According to PBE, ZnPbCl6 (R-3) (remark: doubtful) has a static dielectric constant ε_0 of 24.2.
According to PBEsol, TiSnSi2O8 (Immm) has a static dielectric constant ε_0 of 21.3.
At the PBEsol level, BaSrZr2O6 (barium strontium zirconium oxide) (Pmm2) shows a static dielectric constant ε_0 of 110.7.
In experiments on ZrSiO4 (phase not stated), the static permittivity is 12.6. At the PBE level, zirconium orthosilicate (ZrSiO4) (Cmmm) shows a static dielectric constant ε_0 of 33.5.